Computed values

## CrIr (Pmma), (101) surface, no spin
r²SCAN results
work function Φ: 4.6 eV

## AlSi5As8 (P-42m), (001) surface
r²SCAN results
work function Φ: 4.1 eV

## hexagonal Ta₃K₂Se₆ (P6̄2m), (0001) surface
GGA-PBE results
work function Φ: 1.6 eV

## cubic TlPd (Pm3̄m), (110) surface
r2SCAN+rVV10 results
work function Φ: 4.4 eV

## tetragonal TiGeAs (P4/nmm), (001) surface
r²SCAN results
work function Φ: 5.0 eV

## orthorhombic Au₃Ca₂Ba (Cmcm), (010) surface
GGA-PBE results
work function Φ: 2.2 eV

## orthorhombic Cu₂Ba₃RaSi₂ (Pmmn), (001) surface
r²SCAN results
work function Φ: 2.3 eV

## tetragonal RuSc₂ (I4/mcm), (100) surface
GGA-PBE results
work function Φ: 2.5 eV

## orthorhombic Sn₂In₅Rh₃ (Fmmm), (010) surface
r²SCAN results
work function Φ: 4.1 eV

## tetragonal CdPtBa (P4/nmm), (001) surface
r²SCAN results
work function Φ: 1.8 eV

## orthorhombic ZrGaSe (Pnma), (100) surface
r2SCAN+rVV10 results
work function Φ: 4.0 eV

## Mo2N3 (C2/m), (13-1) surface
r²SCAN results
work function Φ: 4.4 eV

## tetragonal Al₄Ir₂Ba (I4/mcm), (110) surface
r²SCAN results
work function Φ: 1.9 eV

## monoclinic InPd₂Sr₂ (C2/c), (111̄) surface
r²SCAN results
work function Φ: 2.9 eV

## tetragonal Zr₃Sc (I4/mmm), (112) surface
GGA-PBE results
work function Φ: 4.1 eV

## tetragonal CdHf (P4/nmm), (001) surface
r²SCAN results
work function Φ: 3.6 eV

## MgAu2 (I4/mmm), (103) surface
r²SCAN results
work function Φ: 4.4 eV

## orthorhombic NiAcGe₂ (Pmmn), (112) surface, no spin
r²SCAN results
work function Φ: 3.6 eV

## LiSc2Po2Te2 (R-3m), (0001) surface
r2SCAN+rVV10 results
work function Φ: 6.0 eV

## rhombohedral AgPd₂Cs (R3̄m), (0001) surface
r²SCAN results
work function Φ: 2.2 eV

## cubic AlPt₂ (Fm3̄m), (210) surface
GGA-PBE results
work function Φ: 4.8 eV

## CeMgNi4 (F-43m), (100) surface, no spin
r2SCAN+rVV10 results
work function Φ: 3.2 eV

## tetragonal Ga₄Sr (I4/mmm), (112) surface
GGA-PBE results
work function Φ: 3.7 eV

## tetragonal lanthanum diantimonide (I4/mmm), (100) surface
r2SCAN+rVV10 results
work function Φ: 4.0 eV